Computed values

1. gaseous GeCl3(OH), name: trichloro(hydroxy)germane: ωB97X-D3(BJ) θ_max(Cl–Ge–O) 111 deg
2. gaseous GeCl3(OMe), name: trichloro(methoxy)germane: ωB97X-D3(BJ) θ_max(Cl–Ge–O) 111 deg
3. gaseous GeCl3(OCH2CF3)⁻, doublet, anion of: trichloro(2,2,2-trifluoroethoxy)germane: ωB97X-D3(BJ) θ_max(Cl–Ge–O) 100 deg
4. gaseous GeCl3(OSiH3)⁺, doublet, cation of: trichloro(siloxy)germane: ωB97X-D3(BJ) (remark: the ion is at best metastable) θ_max(Cl–Ge–O) 113 deg
5. gaseous GeCl3(OSiMe3)⁺, doublet, cation of: trichloro(trimethylsiloxy)germane: ωB97X-D3(BJ) θ_max(Cl–Ge–O) 107 deg